Computed values

We ran evGW0@r2SCAN on Mg₂Cs₂PSb (#99) and found that its calculated smallest valence-to-conduction band gap at the same k-point is 2.101 eV.
When AgLaMg₂ (#216) is calculated with DFT (LDA), the V/N is 23 Å^3/atom.
When Au₅Pt (#65) ((100) in-plane biaxial strain of -3.6%) is calculated with rMS-RPBEl, the electronic DOS in a window of about ±0.2 eV centered on the Fermi energy is 0.278 states/eV per atom, the energy relative to the unstrained structure is 25.58 meV per atom and the mean in-plane normal stress in the tension-positive convention is -7.903 GPa.
When CdAg₂SiSe₃Te (#8) ((100) in-plane biaxial strain of -3%) is calculated with PET-OMAD-S (machine-learned potential), the lowest optical phonon frequency at Γ (imaginary shown as negative) is 15.90 1/cm.
When Cu₂TiCaGe (#119) is calculated with hybrid DFT (HSE06), the calculated VBM–CBM gap is 0.0 eV.
We ran DFT (r2SCAN) on ZnPtV₄ (#123) and found that its electronic DOS in a window of about ±0.2 eV centered on the Fermi energy is 0.921 states/eV per atom.
When Zr₂In₂Ag₂Te₃Se₃ (#6) is calculated with DFT (PBEsol), the V/N is 26 Å^3/atom.
We ran DFT (r2SCAN) on W2Ru3PtNi2 (Fmmm) and found that its V/N is 14 Å^3/atom.